Simulation summary

Calculations on Ir$_{7}$Ni [C2/m, no. 12] with PET-OMat-S (machine-learned potential) yield a shear modulus (Hill average) of 180.5 GPa, a Young's modulus (Hill average) of 453.8 GPa, a Poisson's ratio (Hill average) of 0.257, a longitudinal speed of sound in a polycrystal of 5.176 km/s, a transverse speed of sound in a polycrystal of 2.960 km/s and an elastic Debye temperature of 404.9 K.
Calculations on ZrSi$_{2}$O$_{6}$ [C222, no. 21] (biaxially strained by +3.6% in the (001) plane, cell otherwise fixed) with r2SCAN (remark: doubtful) yield a hole mass (harmonic mean over directions) of 2.615 m_e.
Calculations on a sheet of WMoTe4 (+2% uniaxial strain along a shortest lattice vector, other dimensions held) with r2SCAN yield an energy relative to the unstrained cell of 3.853 meV/atom and a uniaxial stress, positive in tension of 1.683 N/m.
With SevenNet-0 (machine-learned potential), we obtain for SnZnO$_{2}$ [P3m1, no. 156] (remark: without LO-TO splitting) a highest zone-center phonon of 443 cm⁻¹.
With PBEsol, we obtain for ordered Sn$_{2.25}$Si$_{0.75}$O$_{4}$ [C222, no. 21] (+3% equibiaxial strain in (001)) (remark: doubtful) an electron effective mass of 0.52 electron masses.
With PET-OMAD-S (machine-learned potential), we obtain for PbHgTe$_{2}$ [R$\bar{3}$m, no. 166] an elastic constant C44 of 11.55 GPa, a Poisson's ratio (Hill average) of 0.382, a longitudinal speed of sound in a polycrystal of 2.575 km/s, a transverse speed of sound in a polycrystal of 1.125 km/s and an elastic Debye temperature of 121.7 K.
With PBEsol, we obtain for berthierite (FeSb$_{2}$S$_{4}$) (-1.6% uniaxial strain parallel to [100]) (remark: doubtful) an energy relative to the unstrained cell of 1.091 meV/atom and a uniaxial stress, positive in tension of -1.178 GPa.
With PBEsol, we obtain for CuZnO$_{2}$ [P3m1, no. 156] an elastic Debye temperature of 342.9 K.